{"compound": "Fe5 Pd7", "space_group": "P4/mmm", "method": "DFT (PBEsol)", "formation enthalpy [eV/atom]": -0.04}
{"compound": "ZnGaPS", "space_group": "Pmm2", "method": "r²SCAN+rVV10", "G [GPa]": 44, "elastic modulus (E) [GPa]": 112}